MS-B86bl run on HfNi2Si2 [I4/mmm], +1% uniaxial strain along [001] finished: volume = 13 Å³ per atom
mBEEF run on Ti₃NiPd₂Ge₃ [Amm2], uniaxial strain ∥ [100]: +4.5% finished: volume = 15 Å³ per atom